DFT results

* BaMgBiF in P4/nmm, (100) surface, 13.9 Å film: PBEsol+D3 (remark: doubtful: it includes the strain energy of another functional's geometry) γ_surf 0.83 J m-2
* YCo4Sn6 in I-42m, tetragonal: OFR2 (remark: doubtful: it includes the strain energy of another functional's geometry) E_f -0.24 eV/atom
* (001) BaSnS3 surface in Pnma, orthorhombic, 7.3 Å film: r²SCAN γ_surf 0.62 J m-2
* Zr2Sn3S5Se5 in P3m1, trigonal: r2SCAN+D3(BJ) unit-cell edge length a 3.742 Å, c-axis lattice parameter 30.28 Å
* Pt3Pd2 in I4/mmm, (110) surface, 5.8 Å film: HSEsol DOS within ~0.2 eV of E_F 1.001 states/eV per atom
* (11-20) MgPbSSe surface in P-6m2, hexagonal, 8.0 Å film: GGA-PBEsol ionization energy 5.24 eV
* TiVRu in I4mm, tetragonal, tungsten substitutional on titanium, 1 in 9: r²SCAN DOS within ~0.4 eV of E_F 0.490 states/eV per atom
* AlSb in P42/mnm, (001) surface, 10.9 Å film: DFT-LDA (remark: doubtful: it includes the strain energy of another functional's geometry) γ_surf 0.60 J m-2
* FeCo2Ni2 in I4mm: GGA-PBEsol DOS within ~0.4 eV of E_F 1.127 states/eV per atom, spin polarization ratio near the Fermi energy -41.88 %, largest local magnetic moment (spin contribution) 2.511 μ_B
* (11-20) RuTlF6 surface in R-3m, rhombohedral, 11.6 Å film: GGA-PBEsol largest local magnetic moment (spin contribution) 1.708 μ_B
* (110) Heusler NbNi2Ga surface in Fm-3m, cubic, 8.4 Å film: DFT-LDA (remark: doubtful: it includes the strain energy of another functional's geometry) γ_surf 2.21 J m-2
* (010) Cs2Pb2STe2 surface in C2/m, monoclinic, 7.9 Å film: r²SCAN electron affinity 2.24 eV